- CH$_{3}$CHCH$_{2}$ adsorbate on NiAl(100), Al-terminated: optB88-vdW//rev-vdW-DF2 (remark: the same calculation in rev-vdW-DF2 missed its lab check) binding energy to the surface (negative if bound) -1.77 eV, formation energy relative to CH$_{4}$(g) and H$_{2}$(g) 1.03 eV
- hydroxylated bixbyite In2O3(111), with 3.4 bridging OH per nm², surface O atom (bonded to 3 In, and to Ga of the adsorbate; 0.4 Å below the adsorbate-free surface's top heavy atom) beside the adsorbed product of the step O-H* + GaMe3 → O-GaMe2* + CH4, coverage 0.56 per nm²: HSE06 ΔSCF on r²SCAN+rVV10 geometries (remark: its lab check passed, but had no case like this; the product may have lower forms) O 1s core ionization energy (relative to the vacuum level of the surface with no adsorbate, calibrated using one experimental peak) 534.14 eV, E$_{B}$(O 1s) − E$_{B}$(substrate O 1s) 0.32 eV
- gaseous LaCp2Br, name: bromobis(cyclopentadienyl)lanthanum: ωB97X-D3(BJ) zero-point energy E$_{ZP}$ 4.600 eV
- bare rutile TiO2(110), ordered monolayer of the carboxylic acid C12H25NO2 (R-COOH → RCOO* + H*, R = 11-aminoundecyl, H* on a surface anion): r²SCAN+rVV10 on rev-vdW-DF2 geometries (remark: this kind of calculation missed its lab check; sensitive to the slab's thickness; at one density or more, not every molecule is bonded to the surface; at one density or more, protons moved, so the layer isn't quite the equation's product) surface density that minimises the energy per adsorbed molecule (2.61, 3.49 and 5.23 compared) 2.61 molecules/nm²
- amorphous In-Ga-O with In:Ga = 2:1, O atom (bonded to 1 In and 2 Ga; to 2 In and 2 Ga without the defect; 2.68 Å from the defect) at an O vacancy holding one H (charge +1; as H on metal; the missing O was bonded to 2 In and 2 Ga; nearest metals Ga at 1.8 Å, In at 2.2 Å, Ga at 2.3 Å, In at 2.4 Å and Ga at 3.4 Å): r²SCAN (remark: not checked against measurements; a learned potential made the glass; the structure isn't a minimum in HSE06; without the cell's charged background, about 0.2 eV higher per unit of positive charge; with the core hole its sign may differ) initial-state O 1s core-level binding energy shift relative to the O average in the defect-free film 0.19 eV, initial-state O 1s core-level binding energy shift relative to the same atom in the defect-free structure 0.17 eV
- Ti$_{2}$CN (space group I4$_{1}$/amd), Os–vacancy pair moving on the Ti sublattice, an ordered alloy: RPBE on r²SCAN geometries (remark: the same calculation in r2SCAN missed its lab check) activation energy for diffusion with a frozen-in vacancy concentration 3.51 eV
- B at the Σ5 (001) twist grain boundary in fcc Ir, interstitial, 1.35 solute atoms per nm²: PBEsol + Landauer transport (remark: the same calculation in r2SCAN missed its lab check on pure metals' clean boundaries; may not be converged) impurity-induced excess boundary resistance (resistance × area) 0.016 fΩ m², specific resistance 0.617 fΩ m², R̄ 55.7 %, G/A (Landauer) 0.9035 ×10¹⁵ S/m²
- 4H-carborundum, Fe atom occupying a Si lattice site, on the hexagonal site of Si, net spin 5 μB at charge -1 and 4 μB at charge -2: HSE06 mass-weighted lattice relaxation ΔQ between the -1 and -2 charge states 0.46 amu^½ Å, maximum atomic displacement between charge states -1 and -2 0.05 Å
- amorphous Ga-Zn-O with Ga:Zn = 1:1, Ga atom (bonded to 4 O; to 5 O without the defect; 3.90 Å from the defect) at an O vacancy (charge 0; the missing O was bonded to 2 Ga and 1 Zn; nearest metals Ga at 1.5 Å, Ga at 1.7 Å, Ga at 3.5 Å, Ga at 3.6 Å and Zn at 3.6 Å): LAK on r²SCAN geometries (remark: such values missed their lab check; a learned potential made the glass; includes a lasting rearrangement of the glass) gallium-71 quadrupolar coupling C_Q -20.2 MHz
- diamond-cubic Ge (space group Fd-3m), Si on Ge's site next to interstitial H, net spin 0 μB at charge +1 and 1 μB at charge 0: HSE06 (remark: one charge is never the lowest (negative U); from an extrapolated curve; such barriers missed their lab check, and real ones can be far lower) ΔE$_{b}$ for electron capture, q = +1 (classical, from potential energy curves along the configuration coordinate) 0.08 eV, Marcus barrier for conduction-band electron capture by the +1 charge state 0.04 eV, Marcus activation energy for hole capture by the defect in charge state 0 2.20 eV
- monoclinic hafnium dioxide, Br atom occupying an O lattice site, charge +2, spin 1/2, on the O site with 3 Hf at a mean 2.08 Å, about C1 symmetry, nucleus: Hf with 7 O at 2.06 to 2.31 Å and 1 Br at 2.86 Å, 2.17 Å from the atom with the most spin: DD-PBE0 on HSE06 geometries (remark: this charge is never the stable one; the isotropic part lacks core polarization) isotropic component of the ¹⁷⁷Hf hyperfine tensor -11.4 MHz, ¹⁷⁷Hf anisotropic hyperfine parameter b (A∥ = a + 2b) -0.45 MHz
- amorphous In-Zn-O with In:Zn = 2:1, In atom (bonded to 6 O; 2.94 Å from the defect) at two interstitial H from a split H2 (charge 0; as one H on metal and a hydroxyl; the metals nearest to either H are Zn at 1.7 Å, In at 2.1 Å, In at 2.6 Å, In at 2.8 Å and In at 2.9 Å): r²SCAN (remark: such values missed their lab check, which had only other elements; a learned potential made the glass) nuclear quadrupole interaction constant C_Q(¹¹⁵In) -316 MHz, electric-field-gradient (EFG) asymmetry η 0.56